First-principles data

compound, space group, method, remark, energy difference ΔE with respect to the P4/nmm phase [meV/atom]
LaSF, P-6m2, PBEsol+D3(BJ), -, 82.05
zinc-blende InBi, -, RPA@r²SCAN, -, -2.89
LuSeF, "P-6m2, #187", WC, doubtful: it includes the strain energy of another functional's geometry, 12.40